* ZnTeO4 (P2/c, monoclinic): DFT (r2SCAN) (remark: without LO-TO splitting) highest zone-center phonon frequency 787 cm⁻¹
* PtAgCu2 (P4mm, tetragonal): DFT (PBEsol) bulk modulus 176 GPa
* Bi2In2S5O (P1): r2SCAN+D3(BJ) mean electron effective mass 0.58 electron masses
* InPS2Se2 (C2, monoclinic): PET-OMat-S+D3(BJ) (machine-learned potential) formation energy -0.35 eV per atom
* MgZn3O4 (I-42m), -0.5% uniaxial strain along [100]: DFT (r2SCAN) lattice constant c 9.127 Å, density 4.990 g/cm³, mean distance to the nearest neighbour 1.966 Å, shortest distance from Mg to its first shell of neighbours 1.959 Å, longest distance from Mg to its first shell of neighbours 1.959 Å, mean transverse strain 0.215 %
* Ti2PdAu3 (P4mm, tetragonal): hybrid DFT (HSE06) calculated band gap 0.00 eV
* InAl3As2Sb2 (R3m), -1.5% biaxial strain in the (0001) plane: hybrid DFT (HSE06) lowest optical phonon at the zone centre (negative if imaginary) 42.48 cm⁻¹
* Sn3Ge2Si (P3m1, trigonal): PET-OMat-S (machine-learned potential) shear modulus (Hill average) 29.69 GPa, Young's modulus (Hill average) 73.53 GPa, elastic constant C11 91.60 GPa, elastic constant C12 27.61 GPa, elastic constant C13 21.59 GPa, elastic constant C33 96.96 GPa
* NbAs (I41md), +1% biaxial strain in the (110) plane: DFT (r2SCAN) strain normal to the (110) plane -0.401 %
* Cr3WSb8 (P422, tetragonal): PBEsol+SOC net magnetic moment 0.70 μB per atom
* Sr3Ca2ZnN3Cl3 (Cm, monoclinic): DFT (PBEsol) static dielectric constant 12.8
* VF5 (P4/n), at 6 GPa: SevenNet-l3i5+D3(BJ) (machine-learned potential) (remark: without LO-TO splitting) highest zone-center phonon frequency 788 cm⁻¹